r2SCAN meta-GGA run on wurtzite Al₀.₆₇Sc₀.₃₃N co-doped with Be on 8.33% of cation sites and O on 8.33% of anion sites, stress-free, one quasi-random Al28Sc16Be4N44O4 cell, lowest unconstrained path found for polarization reversal in 48 formula units (remark: not checked against measurements) finished: switching barrier = 48.7 meV per formula unit
r2SCAN meta-GGA run on polar orthorhombic (Pca21) HfO2 with La on 6.25% of the cation sites and Mo on 3.12% of the cation sites, stress-free, one quasi-random Hf29La2MoO64 cell, uniform polarization reversal with the polar and spacer layers swapping roles (remark: not checked against measurements; another path to the same state is lower) finished: switching barrier = 50.0 meV per formula unit
r2SCAN meta-GGA run on wurtzite GaN doped with 4.17% Y on the cation sites, stress-free, one quasi-random Ga46Y2N48 cell, lowest unconstrained path found for polarization reversal in 48 formula units (remark: not checked against measurements) finished: switching barrier = 105.7 meV per formula unit
r2SCAN+rVV10 run on wurtzite GaN doped with 8.33% Dy on the cation sites, stress-free, one quasi-random Ga44Dy4N48 cell, lowest unconstrained path found for polarization reversal in 48 formula units (remark: not checked against measurements) finished: switching barrier = 102.2 meV per formula unit